ordered Sn0.5Si0.5O2 (Cmmm), -0.5% axial strain in the [100] direction
functional: PBE
static ε_r: 14.2

Al2AsP (P-4m2), -1.5% uniaxial strain along [001]
functional: LDA
remark: doubtful
static ε_r: 11.0

K2NiF4-type strontium orthotitanate, +1% isotropic strain within the (110) plane
functional: PBE
static ε_r: 143.7
lab value: unstrained Sr2TiO4 (I4/mmm): static permittivity 50

PbF2 (Fm-3m)
functional: PBEsol
static ε_r: 29.5
lab value: static permittivity 29.3 (cubic)

3C-silicon carbide, +1% isotropic strain within the (111) plane
functional: PBEsol
static ε_r: 10.5
lab value: unstrained SiC (3C, F-43m): static permittivity 9.7 (298 K)

8H-zinc sulphide (P63mc), -4.5% isotropic strain within the (0001) plane
functional: PBEsol
static ε_r: 8.5
lab value: unstrained ZnS (phase not stated): static permittivity 8.32 (298 K, eps11, clamped, at 10 kHz)

Na3Cl2Br (I4/mmm), +3% isotropic strain within the (110) plane
functional: PBEsol
static ε_r: 7.8

frankdicksonite (barium fluoride)
functional: LDA
static ε_r: 7.4
lab value: static permittivity 7.359 (fluorite, 298 K)

ordered Mg0.5Zn0.5Cl2 (C2/m)
functional: PBE+D3(BJ)
static ε_r: 7.3

orthorhombic silicon disulfide, at a pressure of 2 GPa
functional: PBE+D3(BJ)
static ε_r: 6.3

ScAl2N3 (P3m1), lattice fixed to that of Al2GaN3
functional: r²SCAN
static ε_r: 9.3

gallium nitride, +1.5% isotropic strain within the (0001) plane
functional: r2SCAN+D3(BJ)-ATM
static ε_r: 10.2
lab value: unstrained GaN (hexagonal, P63mc): static permittivity 9 (298 K)

AgCl (F-43m), +1% uniaxial strain along [110]
functional: PBE
remark: doubtful
static ε_r: 7.5
lab value: unstrained AgCl (Fm-3m): static permittivity 12.3 (at 2 MHz)

GeSiO4 (Cmmm), +2.4% biaxial strain in the (001) plane, other dimensions held
functional: PBEsol
static ε_r: 15.0

In2AlSc3N6 (P31m), lattice fixed to that of Ga3AlIn2N6
functional: PBEsol
static ε_r: 11.1

ZnBeS2 (R3m)
functional: r²SCAN
static ε_r: 8.0

Al3P2As (Imm2), -0.75% axial strain in the [001] direction
functional: PBEsol
static ε_r: 10.9

ordered Sn0.5Ge0.25Si0.25O2 (Cmmm)
functional: PBEsol
static ε_r: 13.3

Li2TaNbO6 (Amm2)
functional: PBEsol
static ε_r: 9.2

alpha-quartz BeF2 (P3121), +1.5% shear strain between [11-20] and [0001]
functional: PBE
static ε_r: 3.4

BiKTe2 (R-3m), -0.8% isotropic strain within the (0001) plane
functional: r²SCAN
static ε_r: 32.4

ZrO2 (P42/nmc)
functional: PBEsol
static ε_r: 50.0
lab value: static permittivity 26 (tetragonal, ceramic, 298 K, at 100 kHz)

ScGa2AlS6 (R3)
functional: PBEsol
static ε_r: 24.4

YAgOS (Pmm2)
functional: PBEsol
remark: doubtful
static ε_r: 20.8

PbCd2SSe2 (I-4m2)
functional: PBE
remark: doubtful
static ε_r: 12.7

macedonite (PTO), +2% isotropic strain within the (001) plane
functional: r²SCAN
static ε_r: 74.3
lab value: unstrained PbTiO3 (perovskite, P4mm): static permittivity 200 (approximate value)

B3 beryllium selenide, -1.2% axial strain in the [111] direction
functional: PBE+D3(BJ)
static ε_r: 7.6

ZrSnO3 (R3m), -1% isotropic strain within the (0001) plane
functional: PBE+D3(BJ)-ATM
static ε_r: 26.6

ordered Mg0.25Zn0.75O (Pmm2), at a pressure of 20 GPa
functional: PBEsol
static ε_r: 7.2

GaAlN2 (P3m1), -1% uniaxial strain along [11-20]
functional: PBEsol
static ε_r: 9.4

RbCl (Fm-3m), on the lattice of RbBr
functional: PBEsol
static ε_r: 8.2
lab value: unstrained RbCl (NaCl type, Fm-3m): static permittivity 5

Rb2ClBr (P4/mmm)
functional: PBE
static ε_r: 9.6